First-principles data

HfZrAuN in Cmcm by DFT (r2SCAN) => field gradient Vzz (Au) 27.2 ×10²¹ V/m², field gradient's asymmetry (Au) 0.01, quadrupole coupling size (Au) 360 MHz, highest NQR line (Au) 180 MHz
BiVO4 in Pbcn, interstitial V by DD-RSH-CAM (remark: further charges may be stable) => transition level above valence band (+5/+4) 0.81 eV, transition level above valence band (+3/+1) 2.50 eV, transition level below conduction band (+3/+1) 2.01 eV
WFeNiIr in I-4m2 by r²SCAN+SOC => magnetic anisotropy constant 5.74 MJ/m³, magnetic anisotropy energy 1.9 meV per magnetic atom, magnetic anisotropy field 24 T, magnetic hardness parameter 4.46, bound on the energy product 72 kJ/m³
RhPtCu2 in R-3m by r²SCAN+SOC => orbital moments (spins along c, Rh) 0.023 μB, orbital moments (spins along a, Rh) 0.055 μB
ordered Mg0.75Hg0.25O in Cmmm, Li on the Mg site (Li_Mg), 4f position, fractional coordinates 0.25, 0.25, 0.5, host decomposition products as atomic reservoirs by r²SCAN with HSE06 band edges => formation energy with Fermi level at valence band top (charge 0) 0.28 eV
IrAg2Zn5 in I4/mmm by DFT (r2SCAN) => field gradient Vzz (Ir) -5.13 ×10²¹ V/m², field gradient's asymmetry (Ir) 0.00, quadrupole coupling size (Ir) 101 MHz, highest NQR line (Ir) 50.6 MHz
BaPdAuSn2 in P4/nmm, 197Au Mössbauer spectrum by DFT (r2SCAN) => quadrupole splitting (Au) -0.19 mm/s, field gradient Vzz (Au) -1.82 ×10²¹ V/m², field gradient's asymmetry (Au) 0.00
GdSeF in P4/nmm by r²SCAN+SOC => orbital moments (spins along [0 0.35 1], Gd) 0.018 μB, orbital moments (spins along a, Gd) 0.017 μB
Sb (0001)/CaMoO4 (001) by r²SCAN+rVV10 (remark: this method failed a lab check: a work of adhesion's change between two substrates) => contact angle 72 degrees
In6S7 in P21/m, holes by HSE06+SOC => Seebeck coefficient at 600 K (doping 1e+21 per cm³) 33 μV/K
MnPdPt2 in P4/mmm by r²SCAN+SOC => orbital moments (spins along c, Mn) 0.043 μB, orbital moments (spins along a, Mn) 0.044 μB
Li2GeO3 in Cmc2_1, C on the O site (C_O), on the 4a site, fractional coordinates 0, 0.37, 0.86 by r²SCAN with HSE06 band edges (remark: further charges may be stable) => transition level below conduction band (-1/-2) 0.63 eV
BaSr3Ca3 in R-3 by DFT (r2SCAN) => plasma frequency 0.64 eV, rms Fermi velocity 1.59 ×10⁵ m/s, resistivity times mean free path 210 ×10⁻¹⁶ Ω m², lowest plasma frequency 0.61 eV, highest plasma frequency 0.70 eV, resistivity times mean free path along best axis 185 ×10⁻¹⁶ Ω m²
Sr2GaTaO6 in I4/m, Cr on the Ta site (Cr_Ta), at the chemical potential limit most favorable to the defect by r²SCAN with HSE06 band edges => formation energy with Fermi level in mid gap 0.00 eV
Y3CuGeSe7 in P6_3, holes by r²SCAN+SOC => highest power factor over relaxation time (with a coefficient of at least 100 microvolt per K, 300 K) 4.4 ×10¹⁰ W/(m K² s)
Ba2InNbO6 in Fm-3m, Nb vacancy, in the growth that favours it most by r²SCAN with HSE06 band edges (remark: further charges may be stable) => formation energy with Fermi level at valence band top (charge +3) 1.89 eV, formation energy with Fermi level at valence band top (charge +2) 3.29 eV, formation energy with Fermi level at valence band top (charge +1) 5.11 eV, formation energy with Fermi level at valence band top (charge 0) 6.40 eV, formation energy with Fermi level at valence band top (charge -1) 8.18 eV
PdSO3 in P2_1/m, holes by HSE06+SOC => Seebeck coefficient at 300 K (doping 1e+18 per cm³) 597 μV/K, Seebeck coefficient at 300 K (doping 1e+19 per cm³) 400 μV/K, Seebeck coefficient at 300 K (doping 1e+20 per cm³) 210 μV/K, Seebeck coefficient at 300 K (doping 1e+21 per cm³) 70 μV/K
berlinite (AlPO4), T = 300 K by DFT (r2SCAN) => lattice thermal conductivity 5.3 W/(m K), isotopically pure lattice thermal conductivity 5.3 W/(m K), lattice thermal conductivity in 100 nm grains 4.0 W/(m K), lattice thermal diffusivity 2.7 mm²/s, heat capacity weighted anharmonic linewidth percent of frequency 1.6
stannite Cu2ZnSnSe4, geometry optimized with HSE06 by G₀W₀@HSE06 => theoretical band gap 0.98 eV [expt.: Cu2ZnSnSe4 (kesterite): band gap = 1.0 eV (direct)]
YCo2GeP in I4mm by r²SCAN+SOC => magnetic anisotropy constant -0.48 MJ/m³, magnetic anisotropy energy -0.11 meV per magnetic atom
CuF3 in Im-3, at 300 K by DFT (r2SCAN) => median free path (heat carriers) 17 nm, median speed (heat carriers) 2.6 km/s, median lifetime (heat carriers) 6.9 ps
BaCa2S3 in P-3m1, holes by r²SCAN+SOC => highest power factor over relaxation time (300 K) 9.6 ×10¹⁰ W/(m K² s), highest power factor over relaxation time (600 K) 27 ×10¹⁰ W/(m K² s), highest power factor over relaxation time (900 K) 45 ×10¹⁰ W/(m K² s)
Nb4FeCo in I422 by DFT (r2SCAN) (remark: The state that began with all its spins parallel has moments of quite other sizes, and lies 21 meV per spin above this order in r2SCAN, which is far less than in the model. So its spins don't follow the model, and none of these values can be relied on) => Curie Weiss temperature 14 K
La3PdAu2Hg2In in Amm2, 197Au Mössbauer spectrum by DFT (r2SCAN) => quadrupole splitting (Au) 3.19 mm/s, field gradient Vzz (Au) 29.4 ×10²¹ V/m², field gradient's asymmetry (Au) 0.36
PtAu2Sn2Bi2 in C2/m by DFT (r2SCAN) => field gradient Vzz (Pt) -13.0 ×10²¹ V/m², field gradient's asymmetry (Pt) 0.82, field gradient Vzz (Au) 9.17 ×10²¹ V/m², field gradient's asymmetry (Au) 0.15, quadrupole coupling size (Au) 121 MHz, highest NQR line (Au) 60.9 MHz
Ba2TmNbO6 in Fm-3m, Ba-on-Tm antisite defect (Ba_Tm), at the chemical potential limit most favorable to the defect by r²SCAN with HSE06 band edges (remark: further charges may be stable) => formation energy with Fermi level at valence band top (charge -1) 3.66 eV
MgZrCr in P4/nmm by DFT (r2SCAN) (remark: The state that began with all its spins parallel has lost its moments, and lies 290 meV per spin above this order in r2SCAN, which is far less than parallel spins do in the model. So its spins don't follow the model, and none of these values can be relied on) => fastest magnon speed 160 km/s
BaV2TeO8 in P2_1/c, La on the Ba site (La_Ba), at the chemical potential limit most favorable to the defect by r²SCAN with HSE06 band edges (remark: further charges may be stable) => formation energy with Fermi level in mid gap 0.89 eV
CaPt2Au3 in P6/mmm by DFT (r2SCAN) => field gradient Vzz (Pt) -10.3 ×10²¹ V/m², field gradient's asymmetry (Pt) 0.00
BaSr3Sn2 in Pmc21, holes by r²SCAN+SOC (remark: The undoped crystal's own electrons and holes change the coefficient by 10 μV/K or more up to 10¹⁹ per cm³ at 600 K and up to 10²⁰ at 900 K, and the second set's often at heavier doping and lower temperature too. Those values, of which some even have their sign reversed, hang on the gap, and on giving electrons and holes the same relaxation time. r2SCAN usually makes a gap too narrow) => highest power factor over relaxation time (900 K) 18 ×10¹⁰ W/(m K² s)
amorphous Ga2O3, Cu on Ga's site by hybrid DFT (HSE06) (remark: this method failed its lab check; a learned potential made the glass; often metastable) => standard deviation over sites of the transition level above valence band (-1/-2) 0.37 eV
Ag2InBSe4 in I-4, B vacancy by hybrid DFT (HSE06) => transition level above valence band (-1/-2) 1.07 eV, transition level below conduction band (-1/-2) 0.44 eV